Simulation summary

Task: estimate the HSE06 result for Ge on Si's site next to interstitial Li in alpha-quartz SiO2 [P3221] (charge 0, spin 1/2, about C1 symmetry, nucleus: Si with 4 O at 1.61 to 1.63 Å, 3.3 Å from the atom with the most spin) (remark: this charge is never the stable one; the isotropic part lacks core polarization).
Answer: ²⁹Si A-tensor principal component of least magnitude -9.79 MHz, ²⁹Si principal hyperfine coupling constant (intermediate in magnitude) -9.86 MHz and ²⁹Si A-tensor eigenvalue of greatest magnitude -11.7 MHz

Q: What does HSE06 give for a pair made of a vanadium dopant on a Si site and a Mg dopant on a Si site in 4H-SiC (4H polytype, charge -2, spin 1/2, on the quasi-cubic site of Si and the quasi-cubic site of Si, about C1 symmetry, nucleus: Si with 4 C at 1.82 to 1.90 Å, 3.05 Å from the atom with the most spin) (remark: the isotropic part lacks core polarization)?
A: The ²⁹Si A-tensor principal component of least magnitude is -27.0 MHz, the ²⁹Si principal hyperfine coupling constant (intermediate in magnitude) is -27.4 MHz and the ²⁹Si A-tensor eigenvalue of greatest magnitude is -31.3 MHz.

Q: What does HSE06 give for a pair made of a Li interstitial and Au on a lattice site (Li_i–Au_Si) in c-Si (charge -1, spin 1/2, about C1 symmetry, nucleus: Si with 4 Si at 2.35 to 2.37 Å, 5.88 Å from the atom with the most spin) (remark: the isotropic part lacks core polarization)?
A: The ²⁹Si A-tensor principal component of least magnitude is -18.5 MHz, the ²⁹Si principal hyperfine coupling constant (intermediate in magnitude) is -19.5 MHz and the ²⁹Si A-tensor eigenvalue of greatest magnitude is -29.7 MHz.

Task: estimate the HSE06 result for Al on Si's site next to Al on Si's site in Si2N2O [Cmc21] (charge -1, spin 1/2, about C1 symmetry, nucleus: Si with 1 O at 1.63 Å and 3 N at 1.71 to 1.73 Å, 4.33 Å from the atom with the most spin) (remark: the isotropic part lacks core polarization).
Answer: ²⁹Si A-tensor principal component of least magnitude -3.57 MHz, ²⁹Si principal hyperfine coupling constant (intermediate in magnitude) -3.65 MHz and ²⁹Si A-tensor eigenvalue of greatest magnitude -5.50 MHz

Task: estimate the HSE06 result for a pair made of an Y dopant on a Hf site and a N dopant on an O site (Y_Hf–N_O) in HfSiO4 [I4_1/amd] (charge 0, spin 1, about Cs symmetry, nucleus: Si with 3 O at 1.58 to 1.60 Å and 1 N at 1.77 Å, 1.77 Å from the atom with the most spin) (remark: the isotropic part lacks core polarization).
Answer: ²⁹Si A-tensor principal component of least magnitude 24.4 MHz, ²⁹Si principal hyperfine coupling constant (intermediate in magnitude) 25.4 MHz and ²⁹Si A-tensor eigenvalue of greatest magnitude 25.5 MHz

Task: estimate the HSE06 result for a Zn interstitial (Zn_i) in zinc-blende Si0.5Ge0.5 [F-43m] (an ordered alloy, charge +1, spin 1/2, about Td symmetry, nucleus: Si with 4 Ge at 2.41 to 2.47 Å and 1 Zn at 2.50 Å, 2.5 Å from the atom with the most spin, mean of 4 alike) (remark: the isotropic part lacks core polarization).
Answer: ²⁹Si A-tensor principal component of least magnitude -53.8 MHz, ²⁹Si principal hyperfine coupling constant (intermediate in magnitude) -57.1 MHz and ²⁹Si A-tensor eigenvalue of greatest magnitude -57.1 MHz

Q: What does HSE06 give for C on N's site next to Si on N's site in β-Si3N4 [P63/m] (charge -1, spin 1/2, on the N site with 3 Si at a mean 1.73 Å and the N site with 3 Si at a mean 1.73 Å, about C1 symmetry, nucleus: Si with 3 N at 1.73 to 1.74 Å and 1 Si at 2.19 Å, 3.55 Å from the atom with the most spin) (remark: this charge is never the stable one; the isotropic part lacks core polarization)?
A: The ²⁹Si A-tensor principal component of least magnitude is -63.3 MHz, the ²⁹Si principal hyperfine coupling constant (intermediate in magnitude) is -64.5 MHz and the ²⁹Si A-tensor eigenvalue of greatest magnitude is -73.2 MHz.

Q: What does HSE06 give for a pair made of a Si dopant on a Zr site and an Al dopant on a Zr site (Si_Zr–Al_Zr) in monoclinic ZrO2 [P2_1/c] (charge 0, spin 1/2, about C1 symmetry, nucleus: Si with 4 O at 1.64 to 1.66 Å, part of the defect, 2.89 Å from the atom with the most spin) (remark: a lower, rearranged state exists; the isotropic part lacks core polarization)?
A: The ²⁹Si A-tensor principal component of least magnitude is 17.3 MHz, the ²⁹Si principal hyperfine coupling constant (intermediate in magnitude) is 18.8 MHz and the ²⁹Si A-tensor eigenvalue of greatest magnitude is 19.6 MHz.